First-principles data

- bare Mo(110), surface Mo atom (bonded to 10 Mo, and to Cl of the adsorbate; level with the adsorbate-free surface's top heavy atom; one of 3 alike) beside reacted SiH3Cl (split into SiH2 (on Mo), H (on Mo) and Cl (on Mo)), coverage 0.89 per nm²: RPBE ΔSCF on r²SCAN+rVV10 geometries (remark: its lab check passed, but had no case like this; other products may be lower) Mo 3d5/2 binding energy (referenced to the Fermi level, calibrated to one measured line) 227.71 eV, XPS chemical shift of Mo 3d5/2 from the substrate component -0.18 eV